Task: estimate the PBEsol result for the band of the antisymmetric deformation of CH3 bonded to O (2 modes per cell) at the reacting site before the step OMe* → H2C=O* + H* (earlier: OMe is adsorbed alone) on pristine Mo(110) slab (supercell cross-section 1.1 nm²) (remark: such values missed their lab check in r2SCAN+rVV10).
Answer: intensity-weighted average harmonic wavenumber 1402 cm^-1

Q: What does optB86b-vdW on r2SCAN geometries give for titanium hopping between interstitial positions in B2 Nb1 in No. 191 (remark: not checked against measurements)?
A: The in-plane migration barrier, (001) plane is 1.03 eV, the migration energy for three-dimensional diffusion is 1.45 eV, the highest saddle-point energy along the Ti diffusion path relative to bulk Ti is 10.09 eV, the E$_{int}$ − E$_{min}$, with E$_{int}$ for the true interstitial and E$_{min}$ for the lowest-energy form, on a host site is 0.47 eV and the migration barrier for purely interstitial diffusion, without occupying a host lattice site is 0.58 eV.